DFT results

[r2SCAN] Sr4Ru4O11(010) slab (Pm, #6) (remark: on the SrO side of (010), next to O and Sr): activation barrier Ea for H2(ads) dissociation calculated with the r2SCAN functional = 0.17 eV, dissociative adsorption barrier of gas-phase H2 (r2SCAN) = 0.07 eV, adsorption energy ΔE_ads of H2 dissociated into neighboring fragments, calculated with r2SCAN = 0.02 eV, H2 dissociation TS energy (r2SCAN) = 0.07 eV
[r2SCAN] Re10OsC3N2 (P-6m2, #187), rich: C: surface formation energy of the most favourable termination of the easiest face at the C-rich extreme = 1.26 J/m^2, WF of the most easily formed facet in its most stable termination at the carbon-rich chemical potential limit = 6.86 eV
[HSE06] BaTe3O9 (Pnma, #62): calculated direct band gap = 3.47 eV, bandgap calculated with spin–orbit coupling (SOC) = 3.47 eV, calculated density = 5.36 g cm⁻³, energy relative to the most stable decomposition products = 30 meV per atom
[r2SCAN] Ga23Sn2As11P12(11-20) slab (P3m1, #156): surface energy per unit area = 0.73 J/m^2
[r2SCAN] Li3Ti3Ta5Co8Si8(010) slab (Amm2, #38), no spin: surface energy per unit area = 2.88 J/m^2
[r2SCAN] NiCoTe2(10-11) slab (P-3m1, #164): workfunction = 4.73 eV
[r2SCAN] Rb2LiLaH6 (Fm-3m), (111) surface (remark: perhaps lowered by a distortion): surface energy per unit area = 0.44 J/m^2
[r2SCAN] MnRh2Ga3 (P-3m1): magnetization M = 0.00 μ_B/atom
[r²SCAN+rVV10] Mg3CrN4 (I-42m): heat of formation = -0.88 eV/atom
[r2SCAN] Li2CaO2 (P-3m1, #164): mean atomic volume = 10.4 Å³ per atom
[r²SCAN+U] FeGaCrO4 (Imma, #74): mean atomic volume = 10.6 Å³ per atom
[the study of doping limits (r²SCAN+rVV10, against HSE06's band edges)] LiSiSe2 (P2/c, #13): EF − EV at the p-type doping limit = 0.93 eV, E_CBM − E_pin for n-type doping = 1.28 eV, lesser of the p-type doping limit above EV and the n-type doping limit below EC = 0.93 eV
[r2SCAN] Pb2HfO6 (Pbcn, #60): calculated direct band gap = 1.35 eV
[r2SCAN] Th5N4H8 (P-1, #2): magnetization M = 0.00 μ_B/atom
[r2SCAN] CeBiHf6Si8O32 (I-4, #82): incompressibility = 213 GPa
[r2SCAN] HfTaWC3 (P63mc, #186): magnetization M = 0.00 μ_B/atom